Simulation summary

At the HSE06 level, rhombohedral ordered Sc0.6Ga0.2Al0.2N (space group R3m, #160) shows a heat of formation of -1.38 eV atom⁻¹.

At the r2SCAN+D3(BJ) level, tetragonal ordered Rb0.5K0.5LiTe (space group P4mm, #99) (remark: doubtful: it includes the strain energy of another functional's geometry) shows a heat of formation of -1.27 eV atom⁻¹.